First-principles data

Formula	Space group	experiment	Functional	Result
YCdO2Cl	P2/m, #10	-	r²SCAN+U	volume 17 Å³/atom
Mn2ZrSe4	Cmmm, #65	-	r²SCAN+rVV10	density 5.48 g/cm³; cohesive energy 4.55 eV/atom
NaMn4O8	P42/m, #84	-	r²SCAN+U	density 4.41 g/cm³; energy above competing phases 7 meV/atom
PtTe2 (platinum ditelluride)	P-3m1, #164	density = 9.8 g/cm³ (CdI2 type, single crystal, slightly Pt-deficient, trace S, hydrostatic weighing)	r²SCAN+rVV10	density 9.97 g/cm³; energy above competing phases -80 meV/atom; cohesive energy 4.14 eV/atom; states at Fermi level 0.40 per eV per atom
orthorhombic perchlorate of potash	-	-	diffusion Monte Carlo on cohesion (with LDA's fixed nodes, against r²SCAN+rVV10)	correction by diffusion Monte Carlo to the cohesive energy -0.26 eV per atom
CsBaAlF6	R-3m, #166	-	r²SCAN	formation energy -3.9 eV/atom
Rb3LaF6	P-31c, #163	-	r²SCAN	volume 25 Å³/atom
BaPbNi2O6	P312, #149	-	r²SCAN	density 6.24 g/cm³; energy above competing phases 80 meV/atom; cohesive energy 4.56 eV/atom
Mn2WMoO6	P1, #1	-	r²SCAN+U	largest atomic moment 4.10 μB; magnetisation 0.59 T; lead of parallel spins over the best other order -70.5 meV per magnetic atom
GaGe2IBr6	P-1, #2	-	r²SCAN+D4	volume 34 Å³/atom
V2N3	Pnma, #62	-	r²SCAN	volume 8 Å³/atom
tetragonal dicopper sulfide	-	Cu2S (P21/c): formation enthalpy = -19 kcal/mol (crystalline, from alpha sulfur)	r²SCAN+rVV10	formation energy -0.2 eV/atom